Calculations on the reaction Sb (adatom) + Ge (top layer) → Sb (top layer) + Ge (adatom) (incorporation of an adatom) on clean Si(001)-(2×1) with a top layer of Ge (2.36 nm² surface cell) with HSE06-D3(BJ)//r2SCAN+rVV10 (remark: not checked against measurements) yield an incorporation energy E_inc, negative for favourable incorporation of -0.32 eV.